Computed values

Formula, Case, Method, Result
"Pt_Ti in TiSi2(131) (C54 phase, Si/Ti termination, site depth 2.8 Å)", unit cell with a < b < c, rev-vdW-DF2, height h of Pt above the top atoms of the bare surface -3.05 Å; Δr(Pt) relative to the lattice site 0.23 Å; shortest Pt–Si distance 2.50 Å; Bader effective charge of Pt -1.21 e; maximum atomic displacement d_max in the host 0.56 Å
one platinum atom incorporated on the titanium sublattice of Ti5Si3 at 1.1 Å below the Si/Ti-terminated (0001) face, -, rev-vdW-DF2, height h of Pt above the top atoms of the bare surface -1.19 Å; Δr(Pt) relative to the lattice site 0.06 Å; shortest Pt–Si distance 2.48 Å; shortest Pt–Ti distance 2.64 Å; Bader effective charge of Pt -1.41 e; maximum atomic displacement d_max in the host 0.21 Å